DFT results

When the electron-attachment-induced fragmentation of vapor-phase MoF2Cl2 into MoFCl2⁻ and neutral F is calculated with ωB97M-V//ωB97X-D3(BJ) (remark: not checked against measurements), the thermochemical threshold energy at 0 K is 2.41 eV.
We ran ωB97M-V//ωB97X-D3(BJ) on the gas-phase electron-impact dissociative ionization e + SbH2Br → SbHBr⁺ + H + 2e (remark: not checked against measurements) and found that its thermochemical threshold energy at 0 K is 11.00 eV.
When electron-impact ion-pair formation from gas-phase GaCl2(AsH3) producing GaCl2⁻ and AsH3⁺ is calculated with PBE0-D3(BJ)//ωB97X-D3(BJ) (remark: not checked against measurements), the thermochemical threshold energy at 0 K is 7.12 eV.
When the gas-phase electron-impact dissociative ionization e + CrO2Br2 → CrO2Br⁺ + Br + 2e is calculated with ωB97M-V//ωB97X-D3(BJ) (remark: not checked against measurements; a ground state's spin is unsure), the thermochemical threshold energy at 0 K is 12.70 eV.
When the gas-phase dissociative electron attachment e⁻ + tBuNH2 → (CH3)2CNH2⁻ + CH3 (parent molecule: tert-butylamine) is calculated with B2GP-PLYP-D3(BJ)//ωB97X-D3(BJ) (remark: not checked against measurements), the thermochemical threshold energy at 0 K is 3.64 eV.
We ran r²SCAN-D4//ωB97X-D3(BJ) on the electron-attachment-induced fragmentation of vapor-phase ZrCl3(NH2) into ZrCl2(NH2)⁻ and neutral Cl (remark: not checked against measurements) and found that its thermochemical threshold energy at 0 K is 4.19 eV.
We ran ωB97M-V//ωB97X-D3(BJ) on the gas-phase ion-pair formation e⁻ + c-Si6H12 → H11Si6⁺ (SMILES [SiH]1[SiH2][SiH2][SiH2][SiH2][SiH2]1) + H⁻ + e⁻ (parent molecule: cyclohexasilane) (remark: not checked against measurements) and found that its thermochemical threshold energy at 0 K is 9.27 eV.
When Cl⁺ fragment ion production via e⁻ + SbHCl → SbH + Cl⁺ + 2e⁻ in the gas phase is calculated with r²SCAN-D4//ωB97X-D3(BJ) (remark: not checked against measurements), the thermochemical threshold energy at 0 K is 16.20 eV.
When the gas-phase ion-pair formation e⁻ + NEtMe → CH3NCHCH3⁺ + H⁻ + e⁻ (parent molecule: ethylmethylaminyl radical) is calculated with r²SCAN-D4//ωB97X-D3(BJ) (remark: not checked against measurements), the thermochemical threshold energy at 0 K is 9.15 eV.
We ran ωB97M-V//ωB97X-D3(BJ) on the reaction BrCl(g) + e⁻ → Br⁺(g) + Cl⁻(g) + e⁻ (remark: not checked against measurements) and found that its thermochemical threshold energy at 0 K is 10.28 eV.
We ran r²SCAN-D4//ωB97X-D3(BJ) on F⁺ fragment ion production via e⁻ + C2F6 → C2F5 + F⁺ + 2e⁻ in the gas phase (parent molecule: hexafluoroethane) and found that its thermochemical threshold energy at 0 K is 22.73 eV.
When the gas-phase dissociative ionization e⁻ + Hnacnac → CH3NHC(CH2)CHC(CH3)NCH3⁺ (rearranged) + H + 2 e⁻ (parent molecule: N,N'-dimethyl-2,4-pentanediimine (enamine)) is calculated with PBE0-D3(BJ)//ωB97X-D3(BJ), the thermochemical threshold energy at 0 K is 10.28 eV.
When the gas-phase dissociative ionization e⁻ + GaCl3(NCMe) → GaCl2(NCMe)⁺ + Cl + 2 e⁻ (NCMe: acetonitrile) is calculated with ωB97M-V//ωB97X-D3(BJ) (remark: not checked against measurements), the thermochemical threshold energy at 0 K is 10.73 eV.
We ran ωB97M-V//ωB97X-D3(BJ) on the gas-phase ion-pair formation e⁻ + NsBu2 → CH3CH2CH(CH3)NC(CH3)CH2CH3⁺ + H⁻ + e⁻ (parent molecule: di-sec-butylaminyl radical) (remark: not checked against measurements) and found that its thermochemical threshold energy at 0 K is 8.43 eV.
When the gas-phase dissociative ionization e⁻ + AlH(OSiMe3) → AlH⁺ + OSiMe3 + 2 e⁻ is calculated with r²SCAN-D4//ωB97X-D3(BJ) (remark: not checked against measurements), the thermochemical threshold energy at 0 K is 12.44 eV.
We ran r²SCAN-D4//ωB97X-D3(BJ) on the gas-phase dissociative ionization e⁻ + SiH(NsBu2) → SiH + NsBu2⁺ (rearranged) + 2 e⁻ (remark: not checked against measurements) and found that its thermochemical threshold energy at 0 K is 8.38 eV.
When In(CF3)(g) + e⁻ → In(g) + CF3⁻(g) is calculated with r²SCAN-D4//ωB97X-D3(BJ) (remark: not checked against measurements), the thermochemical threshold energy at 0 K is 0.75 eV.
When the gas-phase dissociative electron attachment e⁻ + iBu → Me2C=CH2 + H⁻ (parent molecule: isobutyl radical) is calculated with ωB97M-V//ωB97X-D3(BJ) (remark: not checked against measurements), the thermochemical threshold energy at 0 K is 0.49 eV.
When the gas-phase dissociative electron attachment e⁻ + MoCp2Me → MoCpMe⁻ + Cp is calculated with ωB97M-V//ωB97X-D3(BJ) (remark: not checked against measurements), the thermochemical threshold energy at 0 K is 3.68 eV.
When gas-phase ion-pair production with cation rearrangement (e⁻ + Ta(SH)3 → Ta(SH)2⁺ + SH⁻ + e⁻) is calculated with PBE0-D3(BJ)//ωB97X-D3(BJ) (remark: not checked against measurements; a ground state's spin is unsure; the neutral has a lower form), the thermochemical threshold energy at 0 K is 7.86 eV.
We ran r²SCAN-D4//ωB97X-D3(BJ) on the gas-phase electron-impact dissociative ionization e + RuClBr2 → RuBr2⁺ + Cl + 2e (remark: not checked against measurements; a ground state's spin is unsure) and found that its thermochemical threshold energy at 0 K is 11.92 eV.
We ran B2GP-PLYP-D3(BJ)//ωB97X-D3(BJ) on the gas-phase dissociative electron attachment e⁻ + Ti(MeCp)F3 → TiF3 + MeCp⁻ (remark: not checked against measurements) and found that its thermochemical threshold energy at 0 K is 1.65 eV.
When the gas-phase ion-pair formation e⁻ + MgCp2 → MgCp⁺ + Cp⁻ + e⁻ is calculated with r²SCAN-D4//ωB97X-D3(BJ) (remark: not checked against measurements), the thermochemical threshold energy at 0 K is 8.25 eV.
When the gas-phase dissociative electron attachment e⁻ + SiCl2(NMe2) → SiCl2⁻ + NMe2 is calculated with B2GP-PLYP-D3(BJ)//ωB97X-D3(BJ) (remark: not checked against measurements), the thermochemical threshold energy at 0 K is 1.17 eV.
When the gas-phase dissociative ionization e⁻ + Ir(MeCp) → Ir + MeCp⁺ + 2 e⁻ is calculated with PBE0-D3(BJ)//ωB97X-D3(BJ) (remark: not checked against measurements; includes a large, rough spin-orbit shift; a ground state's spin is unsure), the thermochemical threshold energy at 0 K is 10.75 eV.
We ran ωB97M-V//ωB97X-D3(BJ) on the gas-phase dissociative electron attachment e⁻ + GaH2(NH3) → GaH2⁻ + NH3 (remark: not checked against measurements) and found that its thermochemical threshold energy at 0 K is -0.52 eV.
We ran CCSD(T)//ωB97X-D3(BJ) on the gas-phase dissociative electron attachment e⁻ + Si(NH2)(OMe)2 → Si(OMe)2 + NH2⁻ (remark: not checked against measurements) and found that its thermochemical threshold energy at 0 K is 1.70 eV.
When the gas-phase dissociative electron attachment e⁻ + ZrCpH3 → ZrCpH2 + H⁻ is calculated with ωB97M-V//ωB97X-D3(BJ) (remark: not checked against measurements), the thermochemical threshold energy at 0 K is 2.33 eV.
When the gas-phase dissociative ionization e⁻ + AlH2(iPr) → AlH2⁺ + iPr + 2 e⁻ is calculated with PBE0-D3(BJ)//ωB97X-D3(BJ) (remark: not checked against measurements), the thermochemical threshold energy at 0 K is 10.04 eV.
We ran ωB97M-V//ωB97X-D3(BJ) on the gas-phase dissociative ionization e⁻ + Si2H5(NiPr2) → SiH3SiH2N(CH(CH3)2)CHCH3 + CH3⁺ + 2 e⁻ (parent molecule: (diisopropylamino)disilane) (remark: not checked against measurements) and found that its thermochemical threshold energy at 0 K is 13.13 eV.
When the gas-phase dissociative electron attachment e⁻ + SiH2(OEt)2 → SiH(OEt)2 + H⁻ is calculated with r²SCAN-D4//ωB97X-D3(BJ) (remark: not checked against measurements), the thermochemical threshold energy at 0 K is 3.14 eV.
We ran PBE0-D3(BJ)//ωB97X-D3(BJ) on the gas-phase electron-impact dissociative ionization e + PbOCl2 → PbCl2⁺ + O + 2e (remark: not checked against measurements) and found that its thermochemical threshold energy at 0 K is 10.68 eV.